Calculated properties

formula, space group, system, theory, remark, result
Fr4TlBr5, No. 79, "(100) surface plane, film thickness 11.3 Å", DFT (PBEsol), -, ionization energy 5.26 eV
Sr3Ti2RuO9, No. 65, "substitutional vanadium on the titanium site, substituted fraction x = 1/4", r²SCAN+D3(BJ)-ATM, doubtful, density of states within about 0.4 eV of the Fermi level 0.125 states/eV per atom; spin polarisation near the Fermi level -78.21 %; net spin moment of the cell 3 μB; largest spin moment on one atom 1.122 μB
Ba5Mg4In4, P-1, -, r2SCAN meta-GGA, -, lattice constant a 5.091 Å; lattice constant b 9.831 Å; lattice constant c 9.831 Å
HfZr2TiS6O2, No. 5, -, SevenNet-l3i5 (machine-learned potential), -, energy of formation -1.65 eV/atom
IrPTe, No. 14, -, r2SCAN meta-GGA, -, energy of formation -0.60 eV/atom
Ti5Te8, No. 12, "neutral carbon interstitial defect, 26-atom supercell", optB86b-vdW, -, density of states within about 0.4 eV of the Fermi level 0.752 states/eV per atom
CrMn3Ni2, No. 38, -, DFT (PBEsol), -, energy of formation 0.04 eV/atom
Zr2Ti2Si3GeTe4, No. 42, -, HISS, doubtful: it relaxed to a cell whose proportions differ from the given one's by over 8%, density of states within about 0.4 eV of the Fermi level 0.196 states/eV per atom; energy of mixing from ZrTiGe2Te2 and ZrTiSi2Te2 in the P4mm structure -0.452 meV/atom